1. Ta substituting for Al at the Σ3 (111)[1-10] symmetric tilt grain boundary in CsCl-type RuAl, solute coverage of 3.24 nm⁻²: DFT (r2SCAN) (remark: the solute's site lies off the boundary plane) minimum Ta-Ru distance 2.59 Å, minimum Ta-Al distance 3.02 Å, net atomic charge of the Ta solute from Bader analysis 1.38 e, dilation normal to the GB plane relative to the clean GB 0.12 Å